Computed values

LAK ΔSCF on r2SCAN geometries gives the O atom (of those within 4 Å) whose 1s level changes most at an O vacancy holding one H (charge +1) in a-In–Ga–Zn–O with cation ratio In:Ga:Zn = 1:4:1 (remark: not checked against measurements; a learned potential made the glass; without the cell's charged background, about 0.2 eV higher per unit of positive charge; some sites include a lasting rearrangement of the glass) an average O 1s chemical shift from the mean oxygen binding energy in the defect-free film (6 sites) of 0.41 eV, a XPS binding-energy shift of O 1s from the oxygen average in the defect-free film (lowest value among 6 sites) of -0.28 eV and an O 1s binding energy minus its mean over O atoms in the defect-free film, highest of 6 sites of 1.00 eV.

r2SCAN ΔSCF predicts that the O atom (of those within 4 Å) whose 1s level changes most at interstitial H (charge -1) in a-In–Ga–Zn–O with cation ratio In:Ga:Zn = 10:1:1 (remark: not checked against measurements; a learned potential made the glass; without the cell's charged background, about 0.2 eV higher per unit of positive charge; some sites include a lasting rearrangement of the glass; most sites probably have a lower form) has an average O 1s chemical shift from the mean oxygen binding energy in the defect-free film (15 sites) of -0.12 eV, a XPS binding-energy shift of O 1s from the oxygen average in the defect-free film (lowest value among 15 sites) of -0.83 eV, an O 1s binding energy minus its mean over O atoms in the defect-free film, highest of 15 sites of 0.77 eV, an O 1s BE shift vs. the defect-free film's O mean (average of the 6 sites with 3 In as bonded neighbors) of -0.54 eV, a mean core-level binding-energy shift ΔE_B of O 1s (4 sites bonded to 3 In and 1 Ga, zero at the O average of the defect-free film) of 0.21 eV and an O 1s BE shift vs. the defect-free film's O mean (average of the 3 sites with 4 In as bonded neighbors) of 0.22 eV.

r2SCAN ΔSCF predicts that an O atom (neighbours Zn at 1.92 Å (which has 4 O), Ga at 1.94 Å (4 O), Zn at 1.96 Å (4 O); 2.64 Å from the defect) at an O vacancy holding one H (charge -1; as H on metal; the missing O was bonded to 2 Ga and 1 Zn; nearest metals Ga at 1.9 Å, Zn at 2.1 Å, Ga at 2.7 Å, Ga at 3.1 Å and Zn at 3.4 Å) in amorphous InGaZnO4 (remark: not checked against measurements; a learned potential made the glass; it may ionize in a larger cell; metals trap two of the electrons, and in HSE06 such forms are almost never as stable as charge +1; without the cell's charged background, about 0.2 eV higher per unit of positive charge) has a XPS chemical shift ΔE_b of the O 1s level relative to its mean in the defect-free film of -1.05 eV.

PBEsol ΔSCF on HSE06 geometries predicts that an O atom (bonded to 3 Hf at 1.99 to 2.25 Å; 1.5 Å into the amorphous HfO2 from the interface) in a stack of Ga-terminated GaAs(001) capped with HfO2 (remark: atoms' shifts narrowly missed their lab check; one small model of the interface) has an O 1s core-electron binding energy shift (ΔCEBE), with the a-HfO2 interior average set to zero of -0.74 eV, an initial-state contribution to the O 1s core-level shift relative to the mean line inside the amorphous HfO2 of -0.58 eV and a screening contribution to the O 1s binding energy shift relative to the average in the amorphous HfO2 interior of -0.16 eV.

HSE06 ΔSCF on r2SCAN geometries gives an O atom (neighbours Zn at 1.93 Å (which has 4 O), Zn at 1.97 Å (3 O), In at 2.21 Å (5 O), In at 2.49 Å (5 O); 2.77 Å from the defect) at an O vacancy holding one H (charge -1; as H on metal; the missing O was bonded to 2 In and 1 Zn; nearest metals In at 1.6 Å, In at 1.8 Å, Zn at 2.3 Å, In at 3.2 Å and In at 3.3 Å) in amorphous In-Zn-O with In:Zn = 1:1 (remark: not checked against measurements; a learned potential made the glass; the structure isn't a minimum in HSE06; it may ionize in a larger cell; metals trap two of the electrons, and in HSE06 such forms are almost never as stable as charge +1; without the cell's charged background, about 0.2 eV higher per unit of positive charge) a XPS chemical shift ΔE_b of the O 1s level relative to its mean in the defect-free film of 0.05 eV.

r2SCAN ΔSCF gives Y replacing Ge in rutile germania (charge -1, atom: O with 2 Ge at 1.82 Å and 1 Y at 2.13 Å, 2.1 Å from the defect) (remark: such values missed their lab check) a ΔE_B(O 1s) relative to the perfect crystal of -1.10 eV, an initial-state contribution to the O 1s core-level shift relative to the perfect crystal of -1.32 eV and a ΔE_B(O 1s) due to final-state effects (vs. the pristine host) of 0.22 eV.

r2SCAN ΔSCF on HSE06 geometries predicts that an O atom (bonded to 2 Al at 1.72 to 1.74 Å with an angle of 149°; 1.6 Å from the defect's centre; 5.1 Å into the amorphous Al2O3 from the interface) at an O vacancy (charge +2; 4.5 Å into the amorphous Al2O3 from the interface) in a stack of Al2O3 on In0.5Ga0.5As(001) with cation termination (remark: atoms' shifts narrowly missed their lab check; one small model of the interface; the alloy is an ordered stand-in) has an O 1s BE shift (reference: mean peak position inside the amorphous Al2O3, defect absent) of -0.04 eV.

PBEsol ΔSCF on r2SCAN+rVV10 geometries predicts that a surface O atom (bonded to H and 2 La; accepting an H bond from O; level with the surface's top heavy atom) of hydroxylated hexagonal La2O3(0001) (10.0 OH/nm²) (remark: its lab check passed, but had no case like this; one of several forms of this termination; the surface is metastable, as it has a lower form; the substrate's O line converged slowly; a little less sure, as it converged slowly) has a XPS chemical shift of O 1s from the substrate component of 1.89 eV.